DFT results

B3LYP-D4/C-PCM run on the aqueous cleavage of the Si-C bond of Si(OH)3-CF3 (a cluster model of a low-k film, as made or after a plasma) by HF, 3 further explicit waters, etchant at 1 mol/L, associative path (remark: this method missed its lab check) finished: Gibbs free energy at 25 °C of the upper point relative to the lower point (points taken from the ωB97M-V barrier) = 77.2 kJ/mol
B3LYP-D4/C-PCM run on aqueous-phase scission of the Si-O linkage by HF2⁻ in the Si(CH3)(OH)2-OSiH3 cluster representing an organosilicate low-κ dielectric, 6 additional explicit water molecules, 1 M etchant, associative mechanism (remark: this method missed its lab check) finished: Gibbs free energy at 25 °C of the upper point relative to the lower point (points taken from the ωB97M-V barrier) = 57.5 kJ/mol
B3LYP-D4/C-PCM run on Zr–N hydrolysis step in wet etching of surface-oxidized zirconium nitride by pure water (ZrF3-NHZr(OH)3 cluster), microsolvated by 3 additional waters, hydrolysis in pure water (remark: this method missed its lab check; the metal has fewer neighbors than in many solids, so may react far more easily than its film; the metal may hold too few waters; ωB97M-V's barriers on metals are below measured ones; forms with a further bridge, which can be much lower, were left out) finished: Gibbs free energy at 25 °C of the upper point relative to the lower point (points taken from the ωB97M-V barrier) = 53.3 kJ/mol
B3LYP-D4/C-PCM run on the aqueous cleavage of the Si-N bond of Si(NH2)F2-N(SiH3)2 (a cluster model of silicon nitride) by F⁻ with NH4⁺, 3 further explicit waters, etchant at 1 mol/L, its parts already together, associative path (remark: this method missed its lab check; probably overstates the barrier, as another protonated group would leave first; counts from a minimum that may not be reached; ωB97M-V's Si-N barriers are far below those from measured etch rates) finished: Gibbs free energy at 25 °C of the upper point relative to the lower point (points taken from the ωB97M-V barrier) = 39.1 kJ/mol
B3LYP-D4/C-PCM run on aqueous SiF3-N(CH3)SiH3 + HF2⁻ reaction (Si–N cleavage, SiCN cluster model), 3 additional explicit water molecules, 1 M etchant, associative mechanism (remark: this method missed its lab check; ωB97M-V's Si-N barriers are far below those from measured etch rates) finished: Gibbs free energy at 25 °C of the upper point relative to the lower point (points taken from the ωB97M-V barrier) = 37.4 kJ/mol
B3LYP-D4/C-PCM run on Si–H bond cleavage in SiH3-H by NH2O⁻ in aqueous solution, 3 additional explicit water molecules, 1 M etchant, associative mechanism (remark: this method missed its lab check) finished: Gibbs free energy at 25 °C of the upper point relative to the lower point (points taken from the ωB97M-V barrier) = 78.2 kJ/mol
B3LYP-D4/C-PCM run on aqueous-phase scission of the Si-C linkage by NH2O⁻ in the Si(OSiH3)(OH)2-CH3 cluster representing an organosilicate low-κ dielectric, 3 additional explicit water molecules, 1 M etchant, associative mechanism (remark: this method missed its lab check; B3LYP-D4 and ωB97M-V disagree, so the saddle may be misplaced) finished: Gibbs free energy at 25 °C of the upper point relative to the lower point (points taken from the ωB97M-V barrier) = 179.1 kJ/mol
B3LYP-D4/C-PCM run on the aqueous oxidation of the Si-Ge bond of Si(GeH3)(OH)2-GeH3 (a cluster model of SiGe) by HO2⁻, no further explicit waters, etchant at 1 mol/L, multistep oxidation (remark: this method missed its lab check; with so few waters the barrier may be far off; ωB97M-V's barriers for Ge and SiGe are far above those from measured etch rates) finished: Gibbs free energy at 25 °C of the upper point relative to the lower point (points taken from the ωB97M-V barrier) = 41.0 kJ/mol